At the r²SCAN level, Pd at the Σ11 (332)[1-10] symmetric tilt grain boundary in bcc Mo (substituting for Mo 0.7 Å from the boundary plane, one solute atom per 0.93 nm²) (remark: this method missed its lab check) shows an energy change on moving the solute from a substitutional site in bulk Mo to the segregation site of -1.49 eV.